Calculations on a surface Mo atom (bonded to 10 Mo, and to O of the adsorbate; level with the adsorbate-free surface's top heavy atom; one of 2 alike) beside reacted H2O (split into OH (on Mo) and H (on Mo)) on bare Mo(110) (coverage 0.89 per nm²) with RPBE ΔSCF on r²SCAN+rVV10 geometries (remark: other products may be lower) yield a BE(Mo 3d5/2) relative to the Fermi edge with single-line experimental calibration of 227.80 eV and a Mo 3d5/2 chemical shift referenced to the substrate's own Mo 3d5/2 line of -0.10 eV.